At the r²SCAN level, MgZnO2, Pmc2₁ phase, with 12.5% of Mg replaced by Sb (2.6 × 10^21 cm^-3) (ordered alloy, charge-neutral dopants repeated periodically, cell at the pristine-host r2SCAN lattice, dopant site symmetry m (Cs), spin-orbit omitted) (remark: not checked against measurements; the host is distorted throughout the cell; another form is close in energy, and other methods may prefer it) shows a mean energy of the minority-spin Sb p level in the conduction band (above the valence band edge) of 4.60 eV, a bottom of the minority-spin Sb p level in the conduction band (above the valence band edge) of 3.69 eV, a top of the minority-spin Sb p level in the conduction band (above the valence band edge) of 6.33 eV, a filling of the minority-spin Sb p level in the conduction band of 0.0 % and a share on Sb of the minority-spin Sb p level in the conduction band of 39 %.